Calculated properties

r²SCAN gives BaPdGa [P63/mmc] an a of 4.399 Å and a lattice parameter c of 9.774 Å.
DFT-LDA gives Hf2 S4 Se2 Ti1 [P-3m1] an E_f of -1.47 eV per atom.
As measured, Rb2Te (phase not stated) has an electron affinity of 0.5 eV. HSE gives the α-Rb2Te (010) surface (8.2 Å thin film) an EA of 1.68 eV.
vdW-DF3-opt1 gives a Sr-on-K substitution (Sr_K) in Au1 K1 S3 [C2/c] (1/6 substitution) a theoretical largest eigenvalue gap in the neighborhood of the Fermi level of 0.966 eV and a theoretical E_gap (HOMO-LUMO) of 0.000 eV.
HISS predicts that the (001) surface of Ti5MnIr6 [P2/m] (13.2 Å film) (remark: not the ground state) has a net spin moment of 0.34 Bohr magnetons per atom.
GFN1-xTB (tight binding) gives Mo1 S8 Ta1 W2 [Cm] a density of electronic states g(E) within roughly 0.4 eV on either side of the Fermi level of 0.333 states/eV per atom.
r2SCAN+SOC predicts that an In-on-Sn substitution (In_Sn) in Pd5 Sn2 [C2/c] (1/8 substitution) (remark: doubtful: it includes the strain energy of another functional's geometry) has a ΔE_sub of -0.02 eV.
GGA-PBEsol predicts that Al1 Fe5 Mn2 [I4/mmm] has a volume per atom of 10.8 Å³/atom.
HSE gives a Ge-on-In substitution (Ge_In) in In2 Sn1 Zr5 [I4/mcm] (1/8 substitution) a ΔE_sub of -1.75 eV.
GGA-PBEsol gives a Hg-on-In substitution (Hg_In) (site 1 of 2) in As1 In1 Pd3 [P1] (1/6 substitution) a density of electronic states g(E) within roughly 0.4 eV on either side of the Fermi level of 0.396 states/eV per atom.
HSE12s predicts that a neutral Mo monovacancy (V_Mo) (site 3 of 3) in Al4 Mo11 Nb1 [I-42m] (32-atom supercell) has a density of electronic states g(E) within roughly 0.4 eV on either side of the Fermi level of 0.424 states/eV per atom.
TPSS gives a neutral S monovacancy (V_S) (next to 3 S and 4 Zr) in Hf1 S6 Zr2 [P-3m1] (36-atom supercell, referenced to the pure elements) (remark: doubtful: it includes the strain energy of another functional's geometry) a ΔE_f of -0.28 eV.
PET-MAD-S 1.6+D3(BJ) (machine-learned potential) predicts that Na4H4ClF7 [Cm] has a bulk modulus K of 32 GPa.
HISS predicts that the Co2 Ni3 Pt4 (001) surface [C2/m] (12.8 Å thin film) has a density of electronic states g(E) within roughly 0.2 eV on either side of the Fermi level of 0.282 states/eV per atom, a spin polarization P close to the Fermi level of -14.30 % and a maximum local spin moment of 2.310 μ_B.
r²SCAN gives the Al1 B2 Ga2 P5 (010) surface [Cm] (5.3 Å thin film) a surface energy per unit area of 1.07 J/m2.
rMS-RPBEl predicts that the B2 Ca1 Rh2 (010) surface [Fddd] (6.9 Å thin film) has a density of electronic states g(E) within roughly 0.2 eV on either side of the Fermi level of 0.384 states/eV per atom.